Q: What does r2SCAN give for Cd3Cu3S2Se4 (P-3m1) (remark: doubtful)?
A: The electronic density of states near the Fermi level (within about 0.4 eV) is 0.355 states/eV per atom.

Task: estimate the HISS result for Ni3Au3Pd2 (C222).
Answer: electronic density of states near the Fermi level (within about 0.4 eV) 0.219 states/eV per atom, spin polarization ratio near the Fermi energy -2.55 % and largest local spin magnetic moment μ_spin 1.020 μ_B